transition-state theory on HSE06-D3(BJ)//r²SCAN+rVV10 gives the reaction O-H* + Hf(MeCp)2Me(OMe) → O-Hf(MeCp)2Me* + MeOH (Hf(MeCp)2Me(OMe) = methoxo(methyl)bis(methylcyclopentadienyl)hafnium) at a full inhibitor layer of (dimethylamino)trimethylsilane (bound by SiMe3(NMe2) + H* → SiC3H9* + C2H7N; 2.8 per nm²), less one molecule per cell, on amorphous SiO2 film surface with an areal OH density of 4.1/nm² (1.45 nm² cell, gas at 10 Pa) (remark: not checked against measurements; one patch of a glass that a learned potential made; the separated products may be too high; the slab has a lower form; with estimated vibrations) an activation energy from the local Arrhenius slope for gaseous product desorption at 250 °C of 0.45 eV and a log10[k_des(product) (s⁻¹)] at 250 °C of 12.5.